enargite Cu3AsS4, I_S defect (site 2 of 3), 1/16 substitution; DFT (LDA) (remark: doubtful: it includes the strain energy of another functional's geometry); energy of substitution 0.9 eV
Yb2CdS4 (I41/amd, No. 141), Ag_Cd defect, 1/4 substitution; DFT-HSE06; energy of substitution 2.4 eV
Rb5AgAs2 (R-3m, No. 166), Sn_As defect, 1/8 substitution; AM05 (remark: doubtful: it includes the strain energy of another functional's geometry); energy of substitution 1.2 eV
RaSrNiWO6 (F-43m), N substituting for O, 1 in 24; r²SCAN+rVV10 (remark: not the ground state; doubtful: it includes the strain energy of another functional's geometry); energy of substitution 4.8 eV
KAsS3 (P1, No. 1), Cl_S defect (2-fold site), 1/18 substitution; r²SCAN+D3(BJ); energy of substitution 0.2 eV
TiNi2Al (P63/mmc, No. 194), Zn_Al defect, 1/8 substitution; PET-MAD-S 1.6 (machine-learned potential); energy of substitution 0.9 eV
MnFe3B4 (Pmm2, No. 25), Zn_Fe defect (site 3 of 3), 1/12 substitution; DFT-PBEsol; energy of substitution 2.1 eV
Ga4Al3N7 (Cm, No. 8), Zn_Ga defect (site 4 of 4), 1/8 substitution; optB88-vdW (remark: doubtful: it includes the strain energy of another functional's geometry); energy of substitution 2.3 eV
CdHgSTe (I212121, No. 24), Ga_Hg defect, 1/8 substitution; DFT-PBEsol; energy of substitution -0.2 eV
WMo3SSe7 (P3m1, No. 156), vanadium-on-Mo substitution (site 1 of 3), 1/12 substitution; N12 (remark: doubtful: it includes the strain energy of another functional's geometry); energy of substitution 0.3 eV
orthorhombic perovskite scandium orthoaluminate, Sn_Sc defect, 1/8 substitution; SevenNet-0+D3(BJ) (machine-learned potential); energy of substitution 6.4 eV
V3Ga2C (P4132), In substituting for Ga, 1 in 8; SevenNet-0+D3(BJ) (machine-learned potential); energy of substitution 1.1 eV